DFT results

Compound; Symmetry; Case; Theory; Remark; Substitution energy [eV]
orthorhombic SnCa2O4; Pbam, No. 55; substitutional Ag impurity at the Ca site, 1 out of 8; MS1; doubtful: it includes the strain energy of another functional's geometry; 6.59
trigonal Sc2C; P-3m1, No. 164; substitutional Re impurity at the Sc site, 1 out of 18; vdW-DF2; -; 1.07
tetragonal Ni6FeCr; P4/mmm, No. 123; substitutional Au impurity at the Ni site (next to 2 Cr, 2 Fe and 8 Ni), 1 out of 24; GAM; doubtful: it includes the strain energy of another functional's geometry; 0.72
monoclinic Al2ScB3N6; Cm, No. 8; substitutional Sn impurity at the Al site (site 2 of 2), 1 out of 6; GGA-PBEsol; -; 5.74
tetragonal AlCuPt2; P4/mmm, No. 123; substitutional Cd impurity at the Cu site, 1 out of 8; r2SCAN+D3(BJ); -; 0.54
SnGe2Si5; P3m1; Co substituting for Si (site 4 of 10), 1 in 30; r²SCAN; -; 1.78
trigonal Al5ScN6; P3m1, No. 156; substitutional Si impurity at the Al site (site 1 of 5), 1 out of 20; HSE; -; 1.88
MoAl5; R-3c; In substituting for Mo, 1 in 8; HSE; -; 4.18